Calculated properties

CaZnSi (P-6m2)
functional: DFT-PBEsol
E_f: -0.44 eV per atom

hexagonal TiAgGa (P6₃/mmc, no. 194)
functional: DFT-r2SCAN
E_f: -0.18 eV per atom

La2Ni4ZnGa3 (P-4m2)
functional: TPSS
remark: doubtful: it includes the strain energy of another functional's geometry
E_f: -0.49 eV per atom

NbMoCN (P3m1)
functional: DFT-HSE06
remark: doubtful: it includes the strain energy of another functional's geometry
E_f: -0.46 eV per atom